formula	symmetry	functional	result	experiment
hexagonal cobalt ditelluride	P6₃/mmc	rev-vdW-DF2	ρ 7.519 g/cm^3; mean nearest-neighbor separation 2.570 Å; lattice parameter along the a axis 3.621 Å; length of lattice vector c 12.22 Å; closest interatomic contact involving cobalt 2.570 Å	CoTe2 (marcasite, Pnnm): density 8 g/cm³ (from X-ray cell)
rhombohedral Sn₂SSe	R3̄m	DFT (PBE)	ρ 5.508 g/cm^3; mean nearest-neighbor separation 2.953 Å; lattice parameter along the a axis 4.205 Å; length of lattice vector c 20.58 Å; average of the 6 shortest interatomic distances from the Sn site 2.973 Å	-
hexagonal common salt	P6₃/mmc	DFT (PBE)	ρ 1.737 g/cm^3; mean nearest-neighbor separation 2.758 Å; lattice parameter along the a axis 4.778 Å; length of lattice vector c 5.654 Å; average of the 4 shortest interatomic distances from the Na site 2.775 Å	NaCl (halite, Fm-3m): density 2.16 g/cm³ (298 K)
monoclinic zirconium(IV) oxide	C2/m	DFT (PBE)	ρ 4.517 g/cm^3; mean nearest-neighbor separation 2.016 Å; lattice parameter along the a axis 13.33 Å; b lattice parameter 4.007 Å; length of lattice vector c 7.101 Å; β angle of the conventional unit cell 107.1 °	ZrO2 (α, P21/c): density 5.68 g/cm³
tetragonal CuSnO₂	P4mm	PBE+D3(BJ)	ρ 5.718 g/cm^3; mean nearest-neighbor separation 2.028 Å; lattice parameter along the a axis 3.836 Å; length of lattice vector c 4.228 Å; average of the 4 shortest interatomic distances from the Cu site 1.950 Å	-
hcp indium metal	-	DFT (PBE)	ρ 6.892 g/cm^3; mean nearest-neighbor separation 3.363 Å; lattice parameter along the a axis 3.427 Å; length of lattice vector c 5.438 Å; closest interatomic contact involving indium 3.363 Å	In (I4/mmm): density 7.28 g/cm³ (298 K, from structural data)
rhombohedral Mn₂PF	R3̄m	DFT (PBE)	ρ 4.445 g/cm^3; mean nearest-neighbor separation 2.427 Å; lattice parameter along the a axis 3.626 Å; length of lattice vector c 15.73 Å; average of the 6 shortest interatomic distances from the F site 2.571 Å	-
monoclinic Al₃Ga₃Y₂N₈	Pm	DFT (PBEsol)	ρ 5.027 g/cm^3; mean nearest-neighbor separation 1.931 Å; lattice parameter along the a axis 5.575 Å; b lattice parameter 3.219 Å; length of lattice vector c 10.84 Å; β angle of the conventional unit cell 99.87 °	-